Computed values

Mg2Ni3Al (R-3m) by r²SCAN => intrinsic resistivity at 300 K 9.2 μΩ-cm
CsCl-type ScAl by r²SCAN => intrinsic resistivity at 300 K 15.0 μΩ-cm
Sc2O (I41/amd, no. 141) by r²SCAN => intrinsic resistivity at 300 K 53.0 μΩ-cm
B1 LaTe by r²SCAN => intrinsic resistivity at 300 K 30.0 μΩ-cm [lab value: resistivity 50 μΩ cm (NaCl type)]
WNiP (P-62m, no. 189) by r²SCAN => intrinsic resistivity at 300 K 100.0 μΩ-cm
Hf2Ag (I4/mmm, no. 139) by PBEsol + SOC => intrinsic resistivity at 300 K 21.0 μΩ-cm
Pd3Te4 (Fd-3m, no. 227) by PBEsol + SOC => intrinsic resistivity at 300 K 46.0 μΩ-cm
LaGa2Al2 (I4/mmm, no. 139) by r²SCAN => intrinsic resistivity at 300 K 21.0 μΩ-cm
BaSrAl2Ge2 (P-3m1, no. 164) by r²SCAN => intrinsic resistivity at 300 K 120.0 μΩ-cm
IrB (Cmcm) by r²SCAN => intrinsic resistivity at 300 K 11.0 μΩ-cm
Sr3MnN3 (P63/m, no. 176) by PBEsol => intrinsic resistivity at 300 K 190.0 μΩ-cm
NiAsSe (P213) by r²SCAN => intrinsic resistivity at 300 K 23.0 μΩ-cm
half-Heusler MgCuSb (F-43m, no. 216) by PBEsol + SOC => intrinsic resistivity at 300 K 20.0 μΩ-cm
LaCuSb2 (P4/nmm, no. 129) by r²SCAN => intrinsic resistivity at 300 K 32.0 μΩ-cm
Pd3In (Pm-3m) by r²SCAN => intrinsic resistivity at 300 K 10.0 μΩ-cm
YIr3B2 (P6/mmm) by PBEsol + SOC => intrinsic resistivity at 300 K 51.0 μΩ-cm